Formula, Symmetry, Case, Theory, Remark, Result
monoclinic HfO2, P21/c, "Mg on Hf's site next to interstitial H, net spin 1 μB at charge -2 and 0 μB at charge -3, in a metastable form at charge -2", HSE06, "one charge is never the lowest (negative U); the pair isn't bound at some charges; one vibration describes it poorly; from an extrapolated curve; such barriers missed their lab check, and real ones can be far lower", Marcus capture barrier (electron capture at charge -2) 0.00 eV
beta-SiC, -, "Cu(Si) center, net spin moment: 2 μB for charge -1, 1 μB for charge -2", HSE06, "the spin is unsure; such barriers missed their lab check, and real ones can be far lower", Marcus capture barrier (electron capture at charge -1) 0.00 eV
wurtzite AlN, P63mc, "P on Al's site, net spin 1 μB at charge +1 and 0 μB at charge 0, in a metastable form at charge 0", r²SCAN, "one charge is never the lowest (negative U); the carrier changes its orbital on the way; one vibration describes it poorly; such barriers missed their lab check, and real ones can be far lower", Marcus capture barrier (electron capture at charge +1) 0.00 eV; Marcus capture barrier (hole capture at charge 0) 0.10 eV